formula  case  theory  remark  electrostatic potential step at s = 4.61 Å (vacuum above minus below) [V]
an α-In2Se3-type monolayer of AlInSeTe2 (Te-Al-Se-In-Te from the bottom)  the polar form is the one with its fourfold metal below, uniform polarization reversal at fixed lattice, starting with the fourfold metal below and sixfold above, s is the path length over all atoms  r2SCAN+rVV10  not checked against measurements  1.32